According to rev-vdW-DF2, trimethylindium on clean W(110) (coverage 0.88 per nm², reacted: split into InCH3 (on W) and 2 × CH3 (on W), 2 In-C bonds opened) (remark: the same calculation in r2SCAN+rVV10 missed its lab check) has a reaction energy for chemisorption from the gas, with reaction at the surface (negative = exothermic) of -4.13 eV.
At the HSE06-D3//r2SCAN+rVV10 level, CF2 on a Si(100)-(2×1) slab whose dimers each hold one NH2 and one H, with all NH2 on the same side of the row (coverage 0.85 per nm², reacted: CHF2 (with H from the surface, on N)) (remark: not checked against measurements; other products may be lower) shows a reaction energy for chemisorption from the gas, with reaction at the surface (negative = exothermic) of -2.96 eV.
At the HSE06-D3//r2SCAN+rVV10 level, AlEt3 adsorbed on amorphous SiO2 with 4.1 OH per nm² (coverage 0.69 per nm², reacted: split into AlC4H10 (on O) and C2H5 (on Si), 1 Al-C bond opened) (remark: the same calculation in r2SCAN+rVV10 missed its lab check; one small patch, and a learned potential made the glass; counts from the monomer, though the vapour can be largely dimers; the surface is metastable, as it has a lower form; other products may be lower) shows a reaction energy for chemisorption from the gas, with reaction at the surface (negative = exothermic) of -1.93 eV.
At the ωB97M-V//r2SCAN+rVV10 level, HF on hydroxylated SrO-terminated tetragonal SrTiO3(001) with 3.3 μ2-OH (Sr–OH–Sr) and 3.3 lattice OH per nm² (coverage 0.83 per nm², reacted: split into F (on Sr) and H (on O), 1 F-H bond opened) (remark: not checked against measurements; the real surface's reconstruction is left out; the surface is metastable, as it has a lower form) shows a reaction energy for chemisorption from the gas, with reaction at the surface (negative = exothermic) of -1.84 eV.
According to r2SCAN+rVV10, COS/Cu(111), clean surface (coverage 1.14 per nm², reacted: split into CO (on Cu) and S (on Cu), 1 S-C bond opened) (remark: this method missed its lab check; other products may be lower) has a reaction energy for chemisorption from the gas, with reaction at the surface (negative = exothermic) of -2.03 eV.
At the RPBE-D3//r2SCAN+rVV10 level, acetic acid adsorbed on bare monoclinic ZrO2(-111) (coverage 0.75 per nm², reacted: split into C2H3O2 (on Zr) and H (on O), 1 O-H bond opened) (remark: other products may be lower) shows a reaction energy for chemisorption from the gas, with reaction at the surface (negative = exothermic) of -2.07 eV.
According to rev-vdW-DF2, ClF3/Rh(111), clean surface (coverage 1.01 per nm², reacted: split into Cl (on Rh) and 3 × F (on Rh), 3 Cl-F bonds opened) (remark: the same calculation in r2SCAN+rVV10 missed its lab check) has a reaction energy for chemisorption from the gas, with reaction at the surface (negative = exothermic) of -7.48 eV.
At the r2SCAN+rVV10 level, SiCl4 on OH/H-terminated GaAs(110), one OH per top Ga and one H per top As (coverage 0.74 per nm², reacted: split into SiOHCl3 (with OH from the surface, unbound) and Cl (on Ga), 1 Si-Cl bond opened) (remark: not checked against measurements; the surface is metastable, as it has a lower form; other products may be lower) shows a reaction energy for chemisorption from the gas, with reaction at the surface (negative = exothermic) of -1.88 eV.
According to vdW-DF2, CO2 on the clean Ti-terminated TiN(111) surface (coverage 1.08 per nm², reacted: split into CO (on Ti) and O (on Ti), 1 C-O bond opened) (remark: the same calculation in r2SCAN+rVV10 missed its lab check; other products may be lower) has a reaction energy for chemisorption from the gas, with reaction at the surface (negative = exothermic) of -5.56 eV.
According to HSE06-D3//r2SCAN+rVV10, SiH2Cl2 adsorbed on a bare InP(110) slab (coverage 0.68 per nm², reacted: split into SiH2Cl (on P) and Cl (on In), 1 Si-Cl bond opened) (remark: the same calculation in r2SCAN+rVV10 missed its lab check; other products may be lower) has a reaction energy for chemisorption from the gas, with reaction at the surface (negative = exothermic) of -1.57 eV.
According to HSE06-D3//r2SCAN+rVV10, GaN(0001) with three F for every four top Ga atoms and adsorbed HCl (coverage 0.95 per nm², reacted: split into Cl (on Ga) and H (on F), 1 Cl-H bond opened) (remark: not checked against measurements; the slab has an unscreened polarization field; other products may be lower) has a reaction energy for chemisorption from the gas, with reaction at the surface (negative = exothermic) of -1.51 eV.
At the rev-vdW-DF2//r2SCAN+rVV10 level, HfCp(NMe2)3 adsorbed on hydroxylated rutile SnO2(110), with 4.7 terminal OH and 4.7 bridging OH per nm² (coverage 0.78 per nm², reacted: HfC11H24N3 (with H from the surface, on O)) (remark: not checked against measurements; depends on the slab's thickness; other products may be lower) shows a reaction energy for chemisorption from the gas, with reaction at the surface (negative = exothermic) of -1.42 eV.
According to HSE06-D3//r2SCAN+rVV10, amorphous InGaZnO4 bearing 6.9 OH per nm², with adsorbed F2 (coverage 0.86 per nm², reacted: split into F (on Ga and Zn) and F (on Ga), 1 F-F bond opened) (remark: not checked against measurements; one small patch, and a learned potential made the glass; the surface is metastable, as it has a lower form) has a reaction energy for chemisorption from the gas, with reaction at the surface (negative = exothermic) of -3.53 eV.
At the r2SCAN+rVV10 level, HfCp2Me2 adsorbed on bare Ru(0001) (coverage 0.99 per nm², reacted: split into HfC11H13 (on Ru) and CH3 (on Ru), 1 Hf-C bond opened and 1 Hf-H bond formed) (remark: this method missed its lab check; other products may be lower) shows a reaction energy for chemisorption from the gas, with reaction at the surface (negative = exothermic) of -3.02 eV.
According to HSE06-D3//r2SCAN+rVV10, NH adsorbed at the hydroxylated (001) surface of anatase TiO2, with a terminal OH density of 4.7 nm⁻² (coverage 0.78 per nm², reacted: NH2 (with H from the surface, on O)) (remark: not checked against measurements; the real surface's reconstruction is left out; other products may be lower) has a reaction energy for chemisorption from the gas, with reaction at the surface (negative = exothermic) of -2.17 eV.
At the r2SCAN+rVV10 level, NF3/Pt(111), clean surface (coverage 0.94 per nm², reacted: split into NF (on Pt) and 2 × F (on Pt), 2 F-N bonds opened) (remark: this method missed its lab check; other products may be lower) shows a reaction energy for chemisorption from the gas, with reaction at the surface (negative = exothermic) of -1.80 eV.
According to RPBE-D3//r2SCAN+rVV10, BF3 on clean Si0.5Ge0.5(100)-p(2×2) with buckled dimers (coverage 0.82 per nm², reacted: split into BF2 (on Ge) and F (on Si), 1 B-F bond opened) (remark: the same calculation in r2SCAN+rVV10 missed its lab check; one random arrangement of the alloy; other products may be lower) has a reaction energy for chemisorption from the gas, with reaction at the surface (negative = exothermic) of -0.87 eV.
At the RPBE-D3//r2SCAN+rVV10 level, SiH3(NMe2) adsorbed on bare AlN(10-10) (coverage 1.08 per nm², reacted: split into SiC2H8N (on Al and N) and H (on Al), 1 Si-H bond opened) (remark: not checked against measurements; other products may be lower) shows a reaction energy for chemisorption from the gas, with reaction at the surface (negative = exothermic) of -3.64 eV.
According to rev-vdW-DF2, HCl adsorbed on a bare RuAl(110) slab (coverage 1.00 per nm², reacted: split into Cl (on Al and Ru) and H (on Ru), 1 Cl-H bond opened) (remark: the same calculation in r2SCAN+rVV10 missed its lab check; other products may be lower) has a reaction energy for chemisorption from the gas, with reaction at the surface (negative = exothermic) of -2.12 eV.
According to RPBE-D3//r2SCAN+rVV10, (3-dimethylaminopropyl)dimethylindium adsorbed on fluorinated bixbyite In2O3(111), with 10.1 F per nm² (coverage 0.56 per nm², reacted: split into InC2H6 (on F and O) and C5H12N (on O), 1 In-C and 1 In-N bonds opened) (remark: not checked against measurements; electrons probably enter the slab's conduction band, so it's sensitive to the cell and method; one of several forms of this termination; other products may be lower) has a reaction energy for chemisorption from the gas, with reaction at the surface (negative = exothermic) of -2.17 eV.
According to rev-vdW-DF2, SiH2(NHtBu)2 adsorbed on Mo(110), with half a layer of O in threefold hollows (2×1) (coverage 0.55 per nm², reacted: split into SiC8H21N2 (on O) and H (on Mo), 1 Si-H bond opened) (remark: not checked against measurements; other products may be lower) has a reaction energy for chemisorption from the gas, with reaction at the surface (negative = exothermic) of -2.20 eV.
At the r2SCAN+rVV10 level, HI/Co(0001), clean surface (coverage 1.19 per nm², reacted: split into I (on Co) and H (on Co), 1 I-H bond opened) (remark: this method missed its lab check; other products may be lower) shows a reaction energy for chemisorption from the gas, with reaction at the surface (negative = exothermic) of -2.97 eV.
At the HSE06-D3//r2SCAN+rVV10 level, HF adsorbed on fluorinated bixbyite Y2O3(111), with 9.3 F per nm² (coverage 0.52 per nm², reacted: split into F (on Y) and H (on O), 1 F-H bond opened) (remark: not checked against measurements; one of several forms of this termination; other products may be lower) shows a reaction energy for chemisorption from the gas, with reaction at the surface (negative = exothermic) of -1.53 eV.
At the r2SCAN+rVV10 level, CF3COOH on the clean Ta-terminated (0001) surface of θ-TaN (coverage 1.12 per nm², reacted: split into C2HOF3 (on Ta) and O (on Ta), 1 C-O bond opened) (remark: this method missed its lab check; the surface is metastable, as it has a lower form; other products may be lower) shows a reaction energy for chemisorption from the gas, with reaction at the surface (negative = exothermic) of -5.50 eV.